First-principles data

* B1 InN, (110) face, 21.4 Å thick film: r2SCAN meta-GGA workfunction 4.56 eV
* AlNbO4 in Pnc2, point defect Nb_Al⁰, supercell of 48 atoms: DFT (PBEsol) mean radial displacement of the defect's first coordination shell (positive outward) 0.086 Å, max. displacement of host atoms 0.155 Å